elementary step NH$_{2}$NH* + * → NHNH* + H* on Ir(100); rev-vdW-DF2; N–H distance in the transition state, breaking bond 1.39 Å; transition-state imaginary-mode wavenumber with immobile slab atoms, sign dropped 1154 cm⁻¹; net QTAIM charge on the adsorbate in the transition state -0.30 e; ZPE(TS) − ZPE(reactant state) -0.19 eV
reaction Hf(N(CH3)2)4(NH2)* → Hf(HN(CH3)2)(N(CH3)2)3(NH)* on Hf/N-terminated HfN(100); rev-vdW-DF2; N–H distance in the transition state, breaking bond 1.31 Å; transition-state N–H distance for the bond being formed 1.40 Å; transition-state imaginary-mode wavenumber with immobile slab atoms, sign dropped 1348 cm⁻¹; net QTAIM charge on the adsorbate in the transition state -1.18 e; ZPE(TS) − ZPE(reactant state) -0.12 eV